First-principles data

DFT-r2SCAN predicts that Ta2IrB2 (space group Immm) has an average Bader charge of Ta of 1.42 e, an average Bader charge of Ir of -1.29 e and an average Bader charge of B of -0.77 e.

r2SCAN shifted to the HSE06 gap with spin–orbit coupling predicts that Tl2CuI3 (space group Pnnm) has a calculated absorption onset relative to the band gap of 0.53 eV, a direct optical absorption onset E_onset at 10 μm⁻¹ of 3.05 eV, a coefficient of direct absorption for 589 nm light of 0.00 per μm and a limiting efficiency of a 0.5-micrometre-thick solar cell based on the direct absorption spectrum of 8.7 %.

r2SCAN+rVV10 shifted to the HSE06 gap predicts that Sc2I3Br (space group C2/m) has an index of refraction along b at a wavelength of 589 nm of 1.70, a n(589 nm) at 56° from c of 2.41 and a n (λ = 589 nm, E at 20° to a) of 2.70.

DFT-r2SCAN gives HfNbIr6 (space group P4/mmm) a reflectivity at 450 nm of 61 %, a reflectivity at 550 nm of 57 %, a reflectivity at 633 nm of 53 % and a reflectivity at 650 nm of 52 %.

r2SCAN shifted to the HSE06 gap gives Ba3CuTa2O9 (space group C2/m) a direct optical absorption onset E_onset at 1 μm⁻¹ of 3.73 eV, a calculated absorption onset relative to the band gap of 0.10 eV, a direct optical absorption onset E_onset at 10 μm⁻¹ of 4.64 eV, a coefficient of direct absorption for 589 nm light of 0.00 per μm and a limiting efficiency of a 0.5-micrometre-thick solar cell based on the direct absorption spectrum of 0.4 %.

r2SCAN shifted to the HSE06 gap predicts that AgZnF3 (space group R-3) has a zero-frequency electronic refractive index of 1.60, a high-frequency dielectric constant ε∞ of 2.56, a refractive index at a wavelength of 589 nm of 1.62, an optical birefringence (λ → ∞) of 0.004, a birefringence at a wavelength of 589 nm of 0.003 and an Abbe number of 45.

r2SCAN+U gives FeGaF6 (space group R-3) an average spin moment ms per Fe site including the moments it induces of 5 μ_B.

DFT-HSE06 gives C4H10N12O2 (space group Cc) a calculated band-gap energy of 3.95 eV.

DFT-r2SCAN gives Zr2Ni3CuAl2 (space group P3m1) (remark: metallic, and in good metals electrons carry most of the heat) a Pugh's ratio B/G of 2.05, a speed of longitudinal sound waves of 6.15 km s⁻¹, a shear sound velocity of 3.34 km s⁻¹, an average sound velocity of 3.73 km s⁻¹, a Debye characteristic temperature of 453 K and a κ_min of 1.2 W/(m K).

r2SCAN+rVV10 gives Hg2SIBr (space group C2/m) a splitting of the top two valence bands of 0.12 eV.

DFT-r2SCAN predicts that Li2Mg2PdAuGa2 (space group P-4m2) has an Im ε_inter at ħω = 3 eV of 11 and an Im ε_inter at ħω = 5 eV of 5.1.

DFT-r2SCAN predicts that Y3Mg2In (space group P-3m1) has a G-modulus of 31.6 GPa, a Young modulus of 78.7 GPa, a Poisson ratio of 0.24, a calculated density of 4.40 g/cm³, a bulk modulus of elasticity of 51.2 GPa and an elastic anisotropy index Aᵁ of 2.4.

r2SCAN+rVV10 predicts that CrTa2Te6 (space group C2/m) has a DOS at EF with SOC of 0.34 per eV per atom.

DFT-HSE06 predicts that Pd3BiP (space group Imma) has a calculated band-gap energy of 0.00 eV.

DFT-r2SCAN predicts that MnP-type IrSi (space group Pnma) has an Im ε_inter at ħω = 3 eV of 13 and an Im ε_inter at ħω = 5 eV of 12.

DFT-r2SCAN gives HfRhPtZn (space group F-43m) a DOS at EF with SOC of 0.68 per eV per atom and a cohesive energy including spin-orbit coupling of 5.35 eV per atom.